In-Zn-O in the amorphous phase (In:Zn at. ratio 1:5), Zn atom (bonded to 4 O at 1.95 to 2.03 Å) (the higher in coupling of 2 such), defect-free quenched configuration #4 by DFT (r2SCAN) (remark: such values missed their lab check; a learned potential made the glass) => QCC C_Q for Zn-67 14.1 MHz, ηQ 0.33
amorphous In-Ga-Zn oxide (In:Ga:Zn = 2:1:2), Zn atom (bonded to 5 O at 1.97 to 2.46 Å), defect-free, quenched sample 7 by DFT (r2SCAN) (remark: such values missed their lab check; a learned potential made the glass) => QCC C_Q for Zn-67 -19.2 MHz, ηQ 0.41